With mBEEF, we obtain for neutral interstitial radium in trigonal CoRaTeO$_{6}$ (space group #149) (periodic cell with 27 atoms) a N(E) within ~0.4 eV of E$_{F}$ of 0.348 states/eV per atom, a degree of spin polarisation around E$_{F}$ of -46.12 %, a net spin magnetic moment per cell of 1 Bohr magnetons and a highest spin moment of any atom of 0.220 Bohr magnetons.

Calculations on an orthorhombic Mg$_{3}$SSe$_{2}$(010) slab (space group #71) (10.7 Å thick) with PBEsol yield a calculated E$_{g}$ of 2.05 eV.